First-principles data

monoclinic CaZn$_2$(O$_2$)(PO$_4$)$_2$ in C2/c, no. 15; DFT (r2SCAN); phonon contribution to the Helmholtz free energy (T = 50 K): 82 meV/atom; phonon contribution to the Helmholtz free energy (T = 100 K): 79 meV/atom; phonon contribution to the Helmholtz free energy (T = 200 K): 67 meV/atom; phonon contribution to the Helmholtz free energy (T = 298 K): 48 meV/atom; phonon contribution to the Helmholtz free energy (T = 600 K): -43 meV/atom; phonon contribution to the Helmholtz free energy (T = 1000 K): -216 meV/atom
KGa2Cl7 in Pna21; r2SCAN+rVV10; rms displacement u$_{rms}$ of K along [100] at T = 298 K: 0.194 Å; r.m.s. amplitude of vibration of potassium parallel to the b axis at 298 K: 0.217 Å; K c-axis RMS displacement at 298 K: 0.267 Å; rms displacement u$_{rms}$ of Ga along [100] at T = 298 K: 0.162 Å; r.m.s. amplitude of vibration of gallium parallel to the b axis at 298 K: 0.162 Å; Ga c-axis RMS displacement at 298 K: 0.167 Å
Nd2SnS5 in Pbam, at 300 K; DFT (r2SCAN); third-order force as a percentage of the second-order force for classical thermal displacements: 17; percent 4-phonon contribution to τ⁻¹ of heat-carrying phonons: 6; percentage contribution of tunneling to thermal conductivity: 7
orthorhombic copper silver sulfide in Cmcm, no. 63; DFT (r2SCAN); powder SHG coefficient: 0.00 pm/V; largest second-harmonic generation d coefficient for all-parallel polarisations: 0.00 pm/V
monoclinic YPaSe$_4$ in C2/m, no. 12; r2SCAN+rVV10; first moment of the normalized yttrium partial phonon density of states: 141 1/cm; first moment of the normalized protactinium partial phonon density of states: 114 1/cm; first moment of the normalized selenium partial phonon density of states: 137 1/cm
monoclinic CsErP$_2$O$_7$ in P2$_1$/c, no. 14; DFT (r2SCAN); first moment of the normalized cesium partial phonon density of states: 57 1/cm; first moment of the normalized erbium partial phonon density of states: 141 1/cm; first moment of the normalized phosphorus partial phonon density of states: 647 1/cm; first moment of the normalized oxygen partial phonon density of states: 504 1/cm
trigonal LaInTeO$_6$ in P312, no. 149; DFT (r2SCAN); Fröhlich coupling constant α for electrons: 2.31; electron polaron stabilization energy: 134 meV; polaron-renormalized electron effective mass: 0.82 mₑ; mean energy of the longitudinal polar phonons: 56 meV
monoclinic Ga$_2$Ge$_2$O$_7$ in C2/m, no. 12; DFT (r2SCAN) (remark: has imaginary modes; without LO-TO splitting); top zone-centre optical mode: 1087 1/cm